crystal & symmetry & functional & mean atomic volume [Å³/atom] \\
\hline
Co$_{3}$Cu$_{3}$C$_{2}$ & R32 & PET-OMat-S (machine-learned potential) & 10.2 \\